formula & space group & case & method & result \\
\hline
intermetallic WAu$_{3}$ & Pmmn & - & r²SCAN & electronic DOS in a window of about ±0.2 eV centered on the Fermi energy 1.036 states/eV per atom \\
intermetallic TiMo$_{3}$ & R-3m & (11-20) plane strained biaxially by +3%, remaining dimensions unchanged & r²SCAN & electronic DOS in a window of about ±0.2 eV centered on the Fermi energy 0.824 states/eV per atom; mean Fermi velocity ⟨v$_{F}$⟩ 5.117 10⁵ m/s; energy relative to the unstrained structure 40.07 meV per atom; mean in-plane stress (negative in compression) 13.21 GPa \\
intermetallic LaLuNi$_{4}$Ga$_{2}$ & P-6m2 & - & GGA-PBEsol & electronic DOS in a window of about ±0.2 eV centered on the Fermi energy 0.582 states/eV per atom; isotropic shear modulus μ (Hill approximation) 39.10 GPa; isotropic Young's modulus in the Voigt–Reuss–Hill (VRH) scheme 103.7 GPa; C11 193.8 GPa; C12 95.52 GPa; C13 58.73 GPa \\
LiYbAg2Sb2 & P-3m1 & +1.5% biaxial strain in the (0001) plane & v2-sregTM & electronic DOS in a window of about ±0.2 eV centered on the Fermi energy 0.111 states/eV per atom \\
platinum indium silicide PtInSi & P4/nmm & uniaxial ε_[110] = +1.5%, ε$_{⊥}$ = 0 & vdW-DF2 & electronic DOS in a window of about ±0.2 eV centered on the Fermi energy 0.333 states/eV per atom \\
chromium carbide Cr$_{3}$C$_{2}$ & Cmcm & uniaxial [010] strain of +2.4% & HSE12 & electronic DOS in a window of about ±0.2 eV centered on the Fermi energy 0.336 states/eV per atom; energy relative to the unstrained structure 7.180 meV per atom; σ$_{uniaxial}$ (tensile > 0) 11.18 GPa \\
iron nickel germanide FeNi$_{6}$Ge & P4/mmm & - & GGA-PBEsol & electronic DOS in a window of about ±0.2 eV centered on the Fermi energy 0.755 states/eV per atom; spin polarization P close to the Fermi level -39.25 %; maximum atom-resolved spin moment 2.874 μ_B; magnetocrystalline anisotropy energy (positive for an easy axis) 0.011 meV per atom; magnetocrystalline anisotropy constant K (K > 0 for an easy axis) 0.157 MJ/m³; M$_{orb}$ for the most magnetic atomic species 0.051 μ_B \\
PbSiGe2 & Pmm2 & - & r²SCAN & electronic DOS in a window of about ±0.2 eV centered on the Fermi energy 0.068 states/eV per atom \\